{"formula": "Si dangling bond (three O back bonds) near the interface of SiO2 with the polar faces of 4H-SiC", "case": "4.6 Å into the amorphous SiO2 from interface 1, the Si face, (0001), of 4H-SiC against SiO2, total charge 0, reaction: Si-H + NH3 → Si-NH2 + H2", "xc": "r2SCAN+rVV10", "remark": "one path at one site in one model; an end point may not be fully relaxed; the path dips below its start; not checked against measurements", "energy of the initial state relative to the neutral passivated site alone and NH3 in the gas [eV]": -0.24}